Task: estimate the GGA-PBE result for a (0001) film of silicon nitride (Si₃N₄) (around 7 angstroms thick, outermost nitrogen swapped out for arsenic).
Answer: ionization energy 5.3 eV

Q: What does GGA-PBE give for the RbAuBr₃(010) surface (C2/m, monoclinic) (film thickness 11.2 Å)?
A: The ionization energy is 6.3 eV.

Task: estimate the HSE06@PBE result for the (001) surface plane of zinc sulphide (ZnS) (P4₂/mnm, tetragonal) (film thickness 11.4 Å).
Answer: ionization energy 6.9 eV
Measurements on ZnS (phase not stated) find an ionisation energy of 7.5 eV (photothreshold).

Task: estimate the PBE0@PBE result for a sheet of Hf₃ZrS₈.
Answer: ionization energy 7.3 eV

Task: estimate the r²SCAN+D3(BJ) result for a sheet of Pt₂SSe₃ (Pm, monoclinic) (1L) (remark: doubtful).
Answer: ionization energy 6.2 eV

Q: What does rev-vdW-DF2 give for a sheet of MoSeTe (P6₃mc, hexagonal) (2 ML) (remark: doubtful)?
A: The ionization energy is 5.7 eV.

Q: What does r²SCAN give for a (11-20) film of MgSe (about 8 Å thick)?
A: The ionization energy is 6.6 eV.

Task: estimate the GGA-PBE result for the (11-20) surface of YScO3 (P3m1) (5.3 Å film).
Answer: ionization energy 4.3 eV